{"compound": "Mn₃Ge (manganese germanide)", "space_group": "P6₃/mmc, hexagonal", "method": "SOGGA", "magnetic moment [μB per atom]": 1.1, "expt.": "Mn3Ge (D0_22, I4/mmm): saturation moment per atom 0.23 μB (298 K, composition Mn3.4Ge)"}
{"compound": "CSiZr₂", "space_group": "P6₃/mmc, hexagonal", "method": "DFT (PBEsol)", "bulk modulus [GPa]": 162}
{"compound": "CaMnF₆ (calcium manganese fluoride)", "space_group": "R3̄, rhombohedral", "method": "PET-OMat-S+D3(BJ) (machine-learned potential)", "shear modulus (Hill average) [GPa]": 17.23, "Young's modulus (Hill average) [GPa]": 39.72, "elastic constant C11 [GPa]": 36.90, "elastic constant C12 [GPa]": -2.81, "elastic constant C13 [GPa]": 16.77, "elastic constant C33 [GPa]": 54.44}
{"compound": "SnPb₃O₆ (tin lead oxide)", "space_group": "R3, rhombohedral", "method": "DD-PBE0", "theoretical smallest direct gap [eV]": 3.340}
{"compound": "SnV₂S₆ (tin vanadium sulfide)", "space_group": "C2/m, monoclinic", "system": "ferromagnetic (010) sheets with alternating magnetization", "method": "DFT (LDA)", "remark": "doubtful: the result may owe much to the strain of another method's geometry", "density of states within about 0.4 eV of the Fermi level [states/eV per atom]": 0.623}
{"compound": "CaInVF₆ (calcium indium vanadium fluoride)", "space_group": "P312, trigonal", "system": "uniaxial strain ε = +1% along [0001]", "method": "DFT (PBEsol)", "volume [Å³ per atom]": 17}
{"compound": "Ti3Pt4Bi4", "space_group": "I-42m", "method": "evGW0@r2SCAN", "theoretical band gap [eV]": 0.6}
{"compound": "Pt₂S₂Se₄Ti", "space_group": "P3m1, trigonal", "system": "P = 1 GPa", "method": "MS-PBEl", "density of states within about 0.2 eV of the Fermi level [states/eV per atom]": 0.221}